{"formula": "dissociation of adsorbed Si2Cl6 into SiCl2SiCl3* and Cl* on Si-terminated CoSi2(111) bearing 1.3 ⁱPr-amd per nm²", "case": "1.49 nm² cell, iPr-amd: N,N'-diisopropylacetamidinate", "xc": "harmonic transition-state theory on optB88-vdW//rev-vdW-DF2", "remark": "the same calculation in rev-vdW-DF2 missed its lab check on clean surfaces' barriers; may be too fast, as any rise to the separated fragments isn't counted", "log10 of the forward rate coefficient in s⁻¹ at 200 °C": 5.9, "log10 of the forward rate coefficient in s⁻¹ at 300 °C": 7.0, "log10 of the forward rate coefficient in s⁻¹ at 400 °C": 7.8, "log10 of the probability of reaction per impinging gas molecule at 300 °C, provided the layer does not block it": -3.9}
{"formula": "reaction Si2H6* → 2 SiH3* on Si-terminated C54-TiSi2(111) precovered with 5.9 I per nm²", "case": "slab cell with a surface area of 1.36 nm²", "xc": "harmonic transition-state theory on optB88-vdW//rev-vdW-DF2", "remark": "the same calculation in rev-vdW-DF2 missed its lab check on clean surfaces' barriers; the layer has a lower arrangement that the search missed; the saddle has no imaginary mode on a rigid slab; the surface itself rearranges; the layer rearranges into a higher form than its reference, and a lower one may exist", "log10 of the forward rate coefficient in s⁻¹ at 200 °C": -6.0, "log10 of the forward rate coefficient in s⁻¹ at 300 °C": -3.3, "log10 of the forward rate coefficient in s⁻¹ at 400 °C": -1.4, "log10 of the probability of reaction per impinging gas molecule at 300 °C, provided the layer does not block it": -14.3}